{"formula": "Ga4AlAs2Sb3", "sg": "R3m", "xc": "optB88-vdW", "density of states within about 0.4 eV of the Fermi energy [states/eV per atom]": 0.041}
{"formula": "Ta6NbRu5Cu2", "sg": "Pm", "case": "neutral Ru vacancy (site 1 of 5), 28-atom cell", "xc": "GGA-PBEsol", "average outward displacement of the defect's nearest neighbors [angstrom]": -0.037, "largest atomic shift in the host crystal [angstrom]": 0.419}
{"formula": "Cs2SnI6", "sg": "Fm-3m", "case": "neutral I vacancy, 36-atom cell", "xc": "r²SCAN", "average outward displacement of the defect's nearest neighbors [angstrom]": 0.269, "largest atomic shift in the host crystal [angstrom]": 0.269}
{"formula": "SrAg₄PbO₄", "sg": "C2", "case": "Cl-for-O substitution (3-fold site), 1-in-12 replacement", "xc": "r²SCAN+rVV10", "remark": "doubtful: it includes the strain energy of another functional's geometry", "substitutional energy [eV]": 1.51}
{"formula": "Ca2Al7GaO14", "sg": "P1", "xc": "HSE06@PBE", "calculated Eg [eV]": 5.45}
{"formula": "Li2AuGa", "sg": "F-43m", "case": "(110) surface, 4.4 Å film", "xc": "r²SCAN", "density of states within about 0.2 eV of the Fermi energy [states/eV per atom]": 0.213}
{"formula": "Na₂K₂H₃Cl", "sg": "I4/mmm", "xc": "GGA-PBE", "remark": "doubtful: it includes the strain energy of another functional's geometry", "energy relative to the composition-weighted average of NaKCl₂ and NaKH₂ in their P4/mmm forms [meV/atom]": 40.98}
{"formula": "Li₄Mg (100) surface", "sg": "C2/m", "case": "6.8 Å slab", "xc": "WC", "remark": "doubtful: it includes the strain energy of another functional's geometry", "γ_surf [J m-2]": 0.58}
{"formula": "WP₂ (010) surface", "sg": "Cmc2₁", "case": "5.6 Å slab", "xc": "r²SCAN", "E_vac − EF [eV]": 5.05}
{"formula": "SnGe₂SeTe₂ (010) surface", "sg": "P3m1", "case": "8.5 Å slab", "xc": "GGA-PBE", "γ_surf [J m-2]": 0.22}
{"formula": "Cd₅SSe₂Te₂", "sg": "Cm", "xc": "Stillinger-Weber (force field)", "bulk elastic modulus [GPa]": 49}
{"formula": "SiC", "sg": "R3m", "case": "(11-20) surface, 6.2 Å film", "xc": "r²SCAN", "γ_surf [J m-2]": 2.91, "observed": "SiC (hexagonal, P63mc): mean surface energy 3 J/m²"}
{"formula": "SnSi₂Ge₃ (010) surface", "sg": "Imm2", "case": "18.2 Å slab, dangling bonds saturated with H", "xc": "GGA-PBE", "surface energy referenced to the bulk and molecular H₂ [J m-2]": 0.216}
{"formula": "YTaGa₆ (100) surface", "sg": "I4mm", "case": "6.0 Å slab", "xc": "r²SCAN", "density of states within about 0.2 eV of the Fermi energy [states/eV per atom]": 0.656}
{"formula": "pyrite-type PtBi₂ (001) surface", "case": "3.4 Å slab", "xc": "PET-OMat-S (machine-learned potential)", "γ_surf [J m-2]": 0.53}
{"formula": "SnSiGe2", "sg": "P3m1", "case": "(11-20) surface, 6.2 Å film, hydrogen-capped", "xc": "GGA-PBEsol", "E_vac − E_CBM [eV]": 3.24}
{"formula": "MoSi2-type Hf₂Cu (001) surface", "sg": "I4/mmm", "case": "22.3 Å slab", "xc": "WC", "density of states within about 0.2 eV of the Fermi energy [states/eV per atom]": 1.153}
{"formula": "HfTeS₂", "sg": "P2₁/m", "case": "neutral Hf vacancy, 32-atom cell, chemical potentials of the pure elements", "xc": "r²SCAN+D3(BJ)", "defect formation enthalpy ΔHf [eV]": 6.76}
{"formula": "CsRb (110) surface", "sg": "Pm3̄m", "case": "12.2 Å slab", "xc": "GGA-PBE", "γ_surf [J m-2]": 0.07}
{"formula": "Bi₃Sb₃Se₄Te₅", "sg": "Cm", "case": "nanosheet, number of layers: 1", "xc": "HSE06@PBE", "remark": "doubtful", "E_vac − E_CBM [eV]": 4.22}
{"formula": "BaNiSe₂", "sg": "R3̄m", "case": "neutral Ni vacancy, simulation box of 32 atoms", "xc": "GGA-PBEsol", "remark": "doubtful: the moment doesn't fit the electron count, so bands are partly filled on this k-mesh", "total spin magnetic moment of the cell [μB]": 2.813, "largest atomic spin magnetic moment [μB]": 1.094}
{"formula": "Hf2SiGeO8", "sg": "P-4m2", "xc": "GGA-PBE", "remark": "doubtful", "mean separation ⟨d⟩ between germanium and its 4 closest neighbors [angstrom]": 1.747}
{"formula": "MnGa", "case": "thin (101)-oriented layer, ≈9-Å-thick layer, film plane {111} in the underlying cubic frame, outermost Ga exchanged for Al", "xc": "GGA-PBEsol", "density of states within about 0.2 eV of the Fermi energy [states/eV per atom]": 0.754, "DOS spin polarization near EF [%]": -33.94, "largest atomic spin magnetic moment [μB]": 2.970}
{"formula": "chalcopyrite CuGaSe₂ (110) surface", "case": "4.0 Å slab", "xc": "GGA-PBEsol", "E_vac − E_CBM [eV]": 3.73, "observed": "CuGaSe2 (I-42d): electron affinity 4 eV"}
{"formula": "PtSSe", "sg": "P3m1", "case": "Bi-for-Se substitution (site 2 of 5), 6.67% Bi-doped", "xc": "GGA-PBEsol", "density of states within about 0.4 eV of the Fermi energy [states/eV per atom]": 0.244}
{"formula": "GeSn₃Si₂N₈", "sg": "Pm", "xc": "PW91", "me* [m_e]": 0.25}
{"formula": "hexagonal FeGe", "case": "neutral native Ge interstitial, simulation box of 36 atoms", "xc": "GGA-PBE", "density of states within about 0.4 eV of the Fermi energy [states/eV per atom]": 0.793, "DOS spin polarization near EF [%]": -44.59, "largest atomic spin magnetic moment [μB]": 1.636}
{"formula": "HfTi₂Si₃C₆", "sg": "Cm", "xc": "GGA-PBE", "formation energy per atom [eV atom⁻¹]": -0.10}
{"formula": "RbLaSi₄", "sg": "C222₁", "xc": "GGA-PBEsol", "V/N [A^3/atom]": 23.2}
{"formula": "ZrSSe", "sg": "C2/m", "xc": "LDA", "V/N [A^3/atom]": 22.4}
{"formula": "CdMgSTe (112̄0) surface", "sg": "P3m1", "case": "8.6 Å slab", "xc": "GGA-PBEsol", "ionization energy [eV]": 5.85}
{"formula": "SnSiO₄", "sg": "C222₁", "xc": "PBE+D3(BJ)", "formation energy per atom [eV atom⁻¹]": -2.03}